## α-cristobalite SiO2(101) with 4.9 NH2 per nm², band of the Si-N stretch of NH2 bonded to Si (one mode per cell) at the reacting site before the step N-H* + SiMe3(NMe2) → N-SiMe3* + HNMe2, 1.6 nm² cell
rev-vdW-DF2 results
remark: one of several forms of this termination
⟨d⟩ of the stretching bonds: 1.719 Å